- α-cristobalite SiO2(101) with 4.9 single silanols per nm², N atom (in C12H34N4Zr; bonded to H, 2 C and Zr; donating an H bond to O) of reacted Zr(NEtMe)4 (turned into C12H34N4Zr (with H2 from the slab, on O)), coverage 0.61 per nm²: PBEsol ΔSCF on r²SCAN+rVV10 geometries (remark: not checked against measurements; other products may be lower) core-level N 1s binding-energy shift (relative to N bonded to 2 C and Zr in gaseous Zr(NEtMe)4) 2.10 eV
- β-Si3N4, (Ge(Si) + Va(N)) complex, charge -3, on the N site with 3 Si at 1.73 to 1.74 Å, atom: N with 2 Si at 1.66 Å and 1 Ge at 2.24 Å, 1.9 Å from the defect: PBEsol ΔSCF on r²SCAN geometries (remark: such values missed their lab check) core-level N 1s binding-energy shift (relative to the same site in the perfect crystal) -3.20 eV, core-level N 1s binding-energy shift (relative to the mean over N's sites in the perfect crystal) -3.10 eV
- uncovered (0001) face of ruthenium, N atom (in C2H6N; bonded to 2 C, and to 2 Ru of the surface) of the adsorbed product of the step SiMe3* → SiMe2* + Me* (earlier: SiMe3(NMe2) dissociates at its bond to NMe2), surface coverage 0.99 nm⁻²: r²SCAN ΔSCF on r²SCAN+rVV10 geometries (remark: not checked against measurements; the product may have lower forms) core-level N 1s binding-energy shift (relative to N bonded to 2 C and Si in gaseous SiMe3(NMe2), after adding the adsorbate-free surface's work function) -0.24 eV, initial-state part of the N 1s shift (relative to N bonded to 2 C and Si in gaseous SiMe3(NMe2), after adding the adsorbate-free surface's work function) 3.01 eV, final-state (screening) part of the N 1s shift (relative to N bonded to 2 C and Si in gaseous SiMe3(NMe2), after adding the adsorbate-free surface's work function) -3.25 eV
- w-AlN, Zn(Al), charge -1, atom: N with 3 Al at 1.84 to 1.85 Å and 1 Zn at 2.02 Å, 2.0 Å from the defect: HSE06 ΔSCF on r²SCAN geometries (remark: such values missed their lab check) core-level N 1s binding-energy shift (relative to the perfect crystal) -1.06 eV
- clean C54-TiSi2(001), N atom (in C8H24N4Ta; bonded to 2 C and Ta, and to Ti of the surface; one of 2 alike) of reacted Ta(NMe2)5 (split into C8H24N4Ta (on Si and Ti) and C2H6N (on Ti)), surface coverage 0.64 nm⁻²: PBEsol ΔSCF on r²SCAN+rVV10 geometries (remark: not checked against measurements; the thin slab distorts; the surface is metastable, as it has a lower form; other products may be lower) core-level N 1s binding-energy shift (relative to N bonded to 2 C and Ta in gaseous Ta(NMe2)5, the mean over its unlike such atoms, after adding the adsorbate-free surface's work function) -0.76 eV
- Al2O3 (amorphous, 7.2 surface F per nm²), N atom (bonded to 2 C and Si; one of 2 alike) of intact adsorbed SiH(NMe2)3, surface coverage 0.90 nm⁻²: r²SCAN ΔSCF on r²SCAN+rVV10 geometries (remark: not checked against measurements; one small patch, and a learned potential made the glass; the surface is metastable, as it has a lower form) core-level N 1s binding-energy shift (relative to N bonded to 2 C and Si in gaseous SiH(NMe2)3) 1.23 eV, initial-state part of the N 1s shift (relative to N bonded to 2 C and Si in gaseous SiH(NMe2)3) 1.92 eV, final-state (screening) part of the N 1s shift (relative to N bonded to 2 C and Si in gaseous SiH(NMe2)3) -0.69 eV
- hydroxylated monoclinic HfO2(-111) surface (2.3 terminal OH/nm², 2.3 bridging OH/nm²), N atom (bonded to 2 H and C, and to Hf of the surface; donating an H bond to O) of intact adsorbed BuNH2, surface coverage 0.76 nm⁻²: PBEsol ΔSCF on r²SCAN+rVV10 geometries (remark: not checked against measurements) core-level N 1s binding-energy shift (relative to N bonded to 2 H and C in gaseous BuNH2) -0.25 eV
- sinoite (Si2N2O), (Va(N) + H(i)) complex, charge -2, atom: N with 3 Si at 1.68 to 1.93 Å, 2.5 Å from the defect: PBEsol ΔSCF on r²SCAN geometries (remark: such values missed their lab check) core-level N 1s binding-energy shift (relative to the perfect crystal) -2.38 eV
- bare TiN(100), N atom (in C9H24HfN3; bonded to 2 C and Hf) of the adsorbed product of the step Hf(NEtMe)4 → Hf(NEtMe)3* + NEtMe*, coverage 0.86 per nm²: PBEsol ΔSCF on r²SCAN+rVV10 geometries (remark: not checked against measurements; the product may have lower forms; the hole is probably overscreened in this small cell) core-level N 1s binding-energy shift (relative to N bonded to 2 C and Hf in gaseous Hf(NEtMe)4, after adding the adsorbate-free surface's work function) -0.94 eV